Computed values

- Mg2PbSnSe4 in P2/m: PET-OMat-S (machine-learned potential) bulk modulus 54 GPa
- CoIrAl2Cu2 in C2/m: MACE-MPA-0 (machine-learned potential) bulk modulus 159 GPa
- Pb3CdSnTe5 in R3m: PET-OMAD-S (machine-learned potential) bulk modulus 42 GPa
- AlS2 in P-1: rev-vdW-DF2 bulk modulus 23 GPa
- HgIn2S4 in I-4: SevenNet-0+D3(BJ) (machine-learned potential) bulk modulus 32 GPa
- NaLiWO4 in I-4: PET-OMat-S (machine-learned potential) bulk modulus 28 GPa
- Sr2LaInTe4 in P2/m: DFT (PBEsol) bulk modulus 36 GPa
- MgTaBi in P4/nmm, cell parameters taken from MgHfBi: PET-OMat-S (machine-learned potential) bulk modulus 49 GPa
- LaTlS2 in R-3m, cell parameters taken from LaTlSe2: DFT (PBEsol) bulk modulus 29 GPa
- FeRu5Sn6 in C2/m: DFT (r2SCAN) bulk modulus 145 GPa
- TiNi6Zn in P-6m2: SevenNet-l3i5 (machine-learned potential) bulk modulus 194 GPa
- Hg3Zn5S6Se2 in P3m1: Stillinger-Weber (force field) bulk modulus 79 GPa
- CdGaBiSe in R3m: vdW-DF2 bulk modulus 31 GPa
- WRu4NiAl2 in R-3m: SevenNet-l3i5 (machine-learned potential) bulk modulus 230 GPa
- Mo3AlC2 in P63/mmc, on the lattice of Mo3GaC2: DFT (r2SCAN) bulk modulus 233 GPa
- C6H18B3Cl6N3Ge3 in R3c, cell parameters taken from C6H18B3Cl6N3Si3: r2SCAN+D3(BJ) bulk modulus 13 GPa
- Nb2Mn3Co in R-3m: MACE-MPA-0 (machine-learned potential) bulk modulus 166 GPa
- Sr4Cr2C in I41/amd: SevenNet-l3i5 (machine-learned potential) (remark: not the ground state) bulk modulus 22 GPa
- SnGe in Pmma: DFT (r2SCAN) bulk modulus 54 GPa
- HfCoIn5 in P4/mmm: hybrid DFT (HSE06) bulk modulus 91 GPa
- Pt: SevenNet-l3i5 (machine-learned potential) bulk modulus 248 GPa; vs expt.: bulk modulus = 275.3 GPa
- MgSc2Ni in P4/mmm: PET-OMat-S (machine-learned potential) bulk modulus 62 GPa
- Cd3Mg2Se4Te in Imm2: DFT (PBEsol) bulk modulus 47 GPa
- Sc2NiAl3 in R-3m: MACE-MPA-0 (machine-learned potential) bulk modulus 108 GPa
- CdTiGa2 in P4/mmm: hybrid DFT (HSE06) bulk modulus 102 GPa
- ZnPd3 in P63/mmc: PET-OMat-S (machine-learned potential) bulk modulus 156 GPa
- FeBi2PbO6 in R3, ordering with R3 symmetry, 29% of pairs unlike: PET-OMat-S (machine-learned potential) bulk modulus 88 GPa
- Hf2Ni4ZnGa in P312: PET-OMat-S (machine-learned potential) bulk modulus 158 GPa
- In3AuAl2Sb6 in Pmm2: PET-MAD-S 1.6 (machine-learned potential) bulk modulus 48 GPa
- SrCoSb in P63/mmc: DFT (r2SCAN) (remark: doubtful: the run may have ended in a false, metastable or unconverged electronic or spin state) bulk modulus 63 GPa
- Pb3GeO in Pm-3m: DFT (PBEsol) bulk modulus 63 GPa
- C6H10Cl4N4Sn in P-1: rVV10 bulk modulus 12 GPa